{"formula": "FeNiO2", "sg": "C2/m", "xc": "revPBE", "V/N [Å³/atom]": 9.9}
{"formula": "ScAlGa2O6", "sg": "R3", "xc": "GW (G0W0 from PBE)", "theoretical minimum direct band gap [eV]": 5.731}